When the (100) face of LiMgBN2 (space group I-4m2, No. 119) (7.6 Å slab) is calculated with r2SCAN, the electron affinity (EA) is 2.04 eV. We ran HSE03 on the (010) face of Cd2ZnSeTe2 (space group Cm, No. 8) (6.6 Å slab) and found that its electron affinity (EA) is 3.58 eV. We ran HSE06 on the (10-10) face of InGeO3 (space group P-31m, No. 162) (13.9 Å slab) and found that its electron affinity (EA) is 3.68 eV. We ran HSE06+D3 on an ultrathin sheet of BiSb3S2Te4 (space group Pm, No. 6) (1-layer) (remark: doubtful) and found that its electron affinity (EA) is 4.16 eV. When the (0001) face of ilmenite-type zinc metastannate (space group R-3, No. 148) (14.0 Å slab) is calculated with HSE06@PBE, the electron affinity (EA) is 4.54 eV. When an ultrathin sheet of Hf2SnSe6 (space group P-31m, No. 162) (1-layer) is calculated with r²SCAN+D3(BJ), the electron affinity (EA) is 5.62 eV. When the (10-10) face of NiPbF6 (space group R-3, No. 148) (4.5 Å slab) is calculated with r2SCAN, the electron affinity (EA) is 6.49 eV. When the (010) surface of In2Ga2As3Sb (space group Cm) (10.6 Å film) is calculated with HSEsol, the electron affinity (EA) is 4.04 eV.